Ba2TaVS6 (space group C2/m, monoclinic) | r2SCAN shifted to the HSE06 gap | refractive index at 589 nm (at 3° from a) 3.14 | refractive index at 589 nm (along b) 3.22 | refractive index at 589 nm (nearly perpendicular to the ab plane) 3.53
CaYBiSe4 (space group P2/m, monoclinic) | r2SCAN+rVV10 shifted to the HSE06 gap | refractive index at 589 nm (at 8° from c) 2.89 | refractive index at 589 nm (nearly perpendicular to the bc plane) 3.10 | refractive index at 589 nm (along b) 3.16